CuAlSi2P4 (I-4)
functional: DD-r²SCANH with spin-orbit coupling
excess of the least direct gap over the band gap by DD-r2SCANH: 0.00 eV

OsGaP (Aea2)
functional: DFT (r2SCAN)
volume: 14.8 Å³/atom

Tl3InSb2Te2Se4 (C2/m)
functional: DFT (r2SCAN)
static dielectric constant: 109.7

Sc3MgRu4 (Im-3m)
functional: DFT (r2SCAN)
remark: the magnetic order is undecided
largest atomic moment: 0.25 μB
magnetisation: 0.08 T
size of the spin polarisation at Fermi level: 27 %
lead of parallel spins over the best other order: 4 meV per magnetic atom

Ti2MoB (Cmcm)
functional: DFT (r2SCAN)
formation energy: -0.43 eV/atom

(110) ZnCN2 surface (I-42d)
functional: r²SCAN+rVV10
ionization energy: 6.29 eV

Sb4O4BrF3 (Pc)
functional: r²SCAN+rVV10
shear modulus: 13 GPa
Young's modulus: 33 GPa

NiVTeBr2 (P-3m1), wavelength: 555, thickness: 200
functional: DFT (r2SCAN)
least plasma energy over polarisations: 0.03 eV
ratio of the second-greatest to the greatest of the three principal plasma energies: 0.98
reflectance at 555 nm: 17 %
plasmonic quality −ε1/ε2 at 555 nm: 0.00
lightness L*: 48
redness a*: 10

V5P9 (Cm)
functional: hybrid DFT (HSE06)
theoretical band gap: 0.00 eV

CuIn2PS2 (I-4m2), pair: Cu In
functional: PET-MAD scaled to r²SCAN, in a cluster expansion on structures that the potential relaxed and DFT didn't
remark: or higher
temperature of full disorder by a learned potential's cluster expansion, scaled to DFT: 4000 K

Cs2NaCu5Se6 (P-4m2)
functional: DFT (r2SCAN)
width of the clear window above the lowest plasmon: 0.00 eV
width of the hyperbolic range of photon energy: 0.00 eV
chroma C*: 32
lightness L*: 35
redness a*: 31
yellowness b*: -5

CaLaAg2O4 (P4/mmm), (102) surface
functional: DFT (r2SCAN)
work function: 4.19 eV